DFT results

| Compound | Space group | System | Method | Result |
|---|---|---|---|---|
| Sc$_2$PtGe | P2$_1$/m, no. 11 | - | r2SCAN | ΔE$_f$ -1.1 eV atom⁻¹ |
| LaBiO$_2$ | P-3, no. 147 | - | r²SCAN+rVV10 | ΔE$_f$ -2.5 eV atom⁻¹ |
| Ni$_5$N | I4/m, no. 87 | double counting: fixed, bands: r2scan, kelvin: 600 | r²SCAN+DMFT at 600 K with a fixed double counting | magnetic-ion contribution to the states at the poorer edge of the DMFT gap (0 if there is no gap or a wide band sets it) 0.00 % |
| WSb$_2$Se$_5$ | P-1, no. 2 | - | r²SCAN+rVV10 | ΔE$_f$ -0.4 eV atom⁻¹ |